| Formula | Symmetry | Case | observed | Theory | Result |
|---|---|---|---|---|---|
| VCuO<sub>2</sub>F<sub>2</sub> | Cmcm | - | - | r2SCAN+rVV10 | formation enthalpy -2.27 eV per atom |
| ScAl3(BO3)4 | R32 | - | - | DFT-r2SCAN | optical dielectric constant calculated with r2SCAN 3.22 |
| Pt<sub>2</sub>YCaP<sub>2</sub> | P-6m2 | - | - | r2SCAN+rVV10 | ρ<sub>calc</sub> 8.35 g/cm³; energy relative to competing phases 12 meV/atom; atomization energy per atom 5.70 eV per atom; DOS at the Fermi level 0.35 per eV per atom |
| ferruccite (sodium tetrafluoroborate) | - | - | density 2.47 g/cm³ (orthorhombic) | DFT-HSE06 | theoretical direct band gap 10.47 eV; ρ<sub>calc</sub> 2.47 g/cm³; energy relative to competing phases -192 meV/atom |
| CaTe4O12 | Im-3 | no spin | - | DFT-r2SCAN | ρ<sub>calc</sub> 5.46 g/cm³; atomization energy per atom 3.84 eV per atom; DOS at the Fermi level 0.095 per eV per atom |
| Zn<sub>2</sub>BaO<sub>3</sub> | Cmc2<sub>1</sub> | - | - | DFT-r2SCAN | ε(0) 12.9 |
| MgZnSi2O6 | P21/c | - | - | DFT-r2SCAN | volume per atom 10.5 Å3/atom |
| NbBiBa<sub>2</sub>O<sub>6</sub> | R-3 | - | - | the Wannier-Mott model (on r2SCAN's masses and permittivity) | exciton binding energy in the hydrogenic Wannier model 0.104 eV; a<sub>exc</sub> (Wannier-Mott) 12.7 Å |
| CuCa<sub>2</sub>PBr<sub>2</sub> | P6<sub>3</sub>/mmc | - | - | r2SCAN+rVV10 with independent particles and HSE06's gap | ε<sub>∞</sub> (IPA) 5.50; spread of the absorption onset energy E<sub>onset</sub> between polarisations 0.95 eV; theoretical maximum solar cell efficiency for a film 500 nm thick 7.8 %; absorption coefficient at 589 nm 0.00 per μm |
| YbLa<sub>2</sub>S<sub>4</sub> | I-42d | - | - | DFT-r2SCAN | volume per atom 23.2 Å3/atom |
| BeNa<sub>2</sub>Te<sub>2</sub> | Ibam | - | - | r2SCAN+rVV10 | volume per atom 26.0 Å3/atom |
| SiS2-type beryllium iodide | - | - | density 4.325 g/cm³ (orthorhombic, 298 K); BeI2 (phase not stated): cohesive energy 179.9 kcal/mol | r2SCAN+rVV10 | ρ<sub>calc</sub> 4.28 g/cm³; energy relative to competing phases 13 meV/atom; atomization energy per atom 2.90 eV per atom |
| TmSF | P6<sub>3</sub>/mmc | - | - | DFT-r2SCAN | formation enthalpy -3.33 eV per atom |
| Al<sub>9</sub>BAsN<sub>9</sub> | P3m1 | - | - | r2SCAN+rVV10 | theoretical E<sub>P</sub> at the smallest direct gap 0.03 eV |
| AgAlS<sub>2</sub> (silver aluminum sulfide) | P3m1 | - | - | DFT-r2SCAN | maximum eigenvalue of the hole effective-mass tensor 1.25 m_e; energy separation between the highest and second-highest valence bands at the VBM k-point 0.43 eV; minimum same-k energy spacing from the lowest conduction band to the next near the conduction band minimum 2.92 eV; smallest energy separation to the next band among states near the valence band maximum 0.00 eV; energy separation between the CBM and the opposite-spin conduction band edge 0.00 eV; splitting between the spin-up and spin-down valence band maxima 0.00 eV |
| Cd<sub>4</sub>Pt<sub>4</sub>Ca | I4/mmm | - | - | DFT-PBE | ρ<sub>calc</sub> 12.56 g/cm³; energy relative to competing phases 231 meV/atom; atomization energy per atom 3.30 eV per atom; DOS at the Fermi level 0.34 per eV per atom |
| SrLi<sub>4</sub>As<sub>2</sub> | R-3m | - | - | DFT-r2SCAN | formation enthalpy -1.00 eV per atom |
| Mg<sub>2</sub>NaSe<sub>2</sub>Cl | Cmc2<sub>1</sub> | - | - | DFT-r2SCAN | ε<sub>inf</sub> 3.42; lowest zone-center optical phonon frequency 17 cm-1; highest Γ-point phonon frequency including LO–TO splitting 343 cm-1 |
| SrRaAs<sub>2</sub> | P-6m2 | - | - | r2SCAN+rVV10 | ρ<sub>calc</sub> 5.50 g/cm³; energy relative to competing phases 7 meV/atom; atomization energy per atom 3.65 eV per atom |
| Ca(N3)2 | Fddd | - | - | an independent-particle absorption spectrum (r2SCAN+rVV10, shifted to HSE06's gap) | birefringence value (Δn) at λ = 589 nm 0.736; optical constant n at 589 nm 2.00; theoretical blueshift of the optical absorption onset from the electronic band gap 0.50 eV |
| Ga<sub>2</sub>TiSi | I4/mmm | - | - | r2SCAN with the coupling to phonons | r2SCAN Sommerfeld coefficient 7.95 mJ/(mol K²) |
| ZnCdSi<sub>2</sub>As<sub>4</sub> | I-4 | - | - | a fit to the RPA's screening (on r2SCAN's bands) | inverse range of the dielectric screening 1.21 Å⁻¹ |
| SnNa<sub>2</sub>As<sub>2</sub> | Cmc2<sub>1</sub> | - | - | r2SCAN+rVV10 | volume per atom 24.8 Å3/atom |
| GaOCl | Pca21 | - | - | r2SCAN+rVV10 | lowest zone-center optical phonon frequency 28 cm-1; highest Γ-point phonon frequency including LO–TO splitting 735 cm-1; smallest eigenvalue of the total (electronic + ionic) static dielectric tensor 4.21 |